{"formula": "HCN* → CH* + N* on the Si-terminated NiSi2(111) surface", "xc": "harmonic transition-state theory on optB88-vdW//rev-vdW-DF2", "remark": "the same calculation in rev-vdW-DF2 missed its lab check on barriers; only an estimate, as no saddle converged", "log10 of the forward rate constant in s⁻¹ at 200 °C": -8.9, "log10 of the forward rate constant in s⁻¹ at 300 °C": -5.1, "log10 of the forward rate constant in s⁻¹ at 400 °C": -2.4, "log10 of the reverse rate coefficient in s⁻¹ per surface site at 300 °C, for unit coverages of the reacting species": 1.6, "log10 of the reactive uptake coefficient per gas-surface collision at T = 300 °C": -14.7}
{"formula": "surface reaction CH3C(CH)NH2_ads → CH3C(C)NH2_ads + H_ads on single-crystal Rh(111)", "xc": "harmonic transition-state theory on r²SCAN+rVV10//rev-vdW-DF2", "remark": "the same calculation in rev-vdW-DF2 missed its lab check on barriers; the slab's lower magnetic state isn't used", "log10 of the forward rate constant in s⁻¹ at 200 °C": 10.0, "log10 of the forward rate constant in s⁻¹ at 300 °C": 10.6, "log10 of the forward rate constant in s⁻¹ at 400 °C": 11.0, "log10 of the reverse rate coefficient in s⁻¹ per surface site at 300 °C, for unit coverages of the reacting species": 7.7}